Calculated properties

According to WC, Sr2SnS4 (space group Ama2) (remark: doubtful: it includes the strain energy of another functional's geometry) has a formation energy of -1.4 eV per atom.